Calculated properties

According to r2SCAN meta-GGA, CaFe$_{3}$N$_{3}$ (space group P2$_{1}$/m, #11) has a m*$_{h}$,b of 0.83 m_0, an effective hole mass 7° away from the [101] direction of 3.0 m_0 and an effective hole mass 7° away from the [10$\bar{1}$] direction of 20 m_0.

At the r²SCAN+rVV10 level, Sr2NiPt (space group R3m) shows an elastic modulus c$_{11}$ of 88.8 GPa, an elastic modulus c$_{12}$ of 34.0 GPa, an elastic modulus c$_{13}$ of 9.0 GPa, an elastic modulus c$_{33}$ of 40.6 GPa, an elastic modulus c$_{44}$ of 4.9 GPa and an elastic modulus c$_{14}$ of 2.1 GPa.

At the r²SCAN+rVV10 level, C$_{16}$H$_{16}$I$_{2}$O$_{14}$Zn$_{2}$ (space group C2, #5) shows an elastic modulus c$_{11}$ of 37.3 GPa, an elastic modulus c$_{12}$ of 13.1 GPa, an elastic modulus c$_{13}$ of 21.2 GPa, an elastic modulus c$_{22}$ of 25.0 GPa, an elastic modulus c$_{23}$ of 13.0 GPa and an elastic modulus c$_{33}$ of 44.4 GPa.

According to r²SCAN+rVV10, Na3USn2Te6 (space group C2/m) has a density of states effective mass for electrons of 5.0 m_0, a conduction band effective density of states N$_{c}$ at room temperature of 2.8e+20 per cm³, a splitting between the lowest CB and the next like-spin CB of 0.01 eV, an effective mass of a hole (m*$_{h}$) of 0.83 m_0, a density-of-states mass m$_{d}$* for holes of 1.7 m_0 and a N$_{V}$ (300 K) of 5.6e+19 per cm³.